V₅B₂Si [Fmmm, no. 69], vanadium-site hafnium (3-fold site), 1 of 20 replaced / optB88-vdW / D(E) averaged from about 0.4 eV below to about 0.4 eV above E_F: 0.504 states/eV per atom
LaCu₃Ni₂ [Cmmm, no. 65] / DFT-LDA / D(E) averaged from about 0.4 eV below to about 0.4 eV above E_F: 0.459 states/eV per atom / VRH shear modulus G: 57.71 GPa / Hill-averaged Young's modulus: 152.8 GPa / max. Γ phonon freq. (computed cell): 297.9 cm-1 / mixing energy relative to LaNi₅ and LaCu₅ in the P6/mmm structure: -19.76 meV/atom / Poisson's ratio (Hill): 0.324
HfOs2 [P63/mmc], Ti substituting for Hf, 1 in 12 / DFT (PBE) / D(E) averaged from about 0.4 eV below to about 0.4 eV above E_F: 0.909 states/eV per atom
ZrSnS₂Se₂ [P2/m, no. 10], biaxially strained by +3% in the ordered crystal's own (100) plane / rSCAN / D(E) averaged from about 0.4 eV below to about 0.4 eV above E_F: 0.176 states/eV per atom